Simulation summary

With r2SCAN, we obtain for the Zn$_{2}$SeTe (11-20) surface (R3m) (6.2 Å slab) a surface energy of 0.4 J/m².

With PBE, we obtain for the (010) facet of sodium yttrium scandium sulfide (NaY$_{2}$ScS$_{4}$) (C2/m) (9.7 Å slab) a surface energy of 0.9 J/m².

Calculations on the intermetallic CoCu$_{3}$ (001) surface (Cmcm) (7.0 Å slab) with MEAM (force field) yield a surface energy of 1.5 J/m².

With PBEsol, we obtain for the Sn$_{5}$SSe$_{4}$ (11-20) surface (R-3m) (6.3 Å slab) a surface energy of 0.5 J/m².

With PBEsol, we obtain for the PbSnOF$_{2}$ (100) surface (Pmmn) (8.0 Å slab) a surface energy of 0.3 J/m².

Calculations on the rhombohedral In$_{2}$O$_{3}$ (0001) surface (9.8 Å slab) with PBEsol (remark: doubtful: it includes the strain energy of another functional's geometry) yield a surface energy of 1.1 J/m².

With PBE, we obtain for the (001) facet of titanium carbide (Ti$_{2}$C) (Fd-3m) (4.3 Å slab) a surface energy of 1.9 J/m².

As measured, GaP (zinc-blende, F-43m) has a surface energy of 1.9 J/m² ((110) face). With PBE+D3(BJ), we obtain for the wurtzite GaP (10-10) surface (6.7 Å slab) (remark: doubtful: it includes the strain energy of another functional's geometry) a surface energy of 0.9 J/m².

With PET-OMat-S (machine-learned potential), we obtain for the AlBNSb (11-20) surface (R3m) (8.5 Å slab) a surface energy of 0.4 J/m².

With MACE-MPA-0 (machine-learned potential), we obtain for the L12 TiPd$_{3}$ (111) surface (6.7 Å slab) a surface energy of 1.6 J/m².

Calculations on the (010) surface of ScInN2 (C2/m) (8.0 Å film) with RPBE (remark: doubtful: it includes the strain energy of another functional's geometry) yield a surface energy of 1.8 J/m².

Calculations on the (001) surface of TaNb2C3 (Immm) (4.8 Å film) with vdW-DF-cx (remark: doubtful: it includes the strain energy of another functional's geometry) yield a surface energy of 3.6 J/m².